{"formula": "amorphous SiO2 slab bearing 4.1 OH per square nanometer of surface", "case": "band of the rock of CH3 bonded to N (mixed with the antisymmetric deformation of CH3 bonded to N; the highest in wavenumber of 3 such; one mode per cell) at the reacting site before the step O-H* + (O)2Hf(C5H5)(NMe2)* → (O)3Hf(C5H5)* + HNMe2 (earlier: HfCp(NMe2)3 binds at O-H and loses NMe2 as HNMe2, then the grafted group loses NMe2 as HNMe2 to another O-H), 1.5 nm² cell", "xc": "r2SCAN+rVV10", "remark": "one small patch, and a learned potential made the glass", "band composition (share of the assigned motion) [%]": 65}